* Ba3HfTi2O9 (Pmm2), neutral antisite Hf on the Ba sublattice (site 2 of 2), 30-site supercell: HSE06 calculated maximum bandgap in the neighbourhood of the Fermi energy 3.081 eV, calculated occupied-unoccupied gap 0.741 eV, net spin magnetisation per cell 2 μB, maximum local spin moment 0.325 μB
* HfZrN2 (C2/m): SevenNet-l3i5 (machine-learned potential) V/N 12.0 Å³ per atom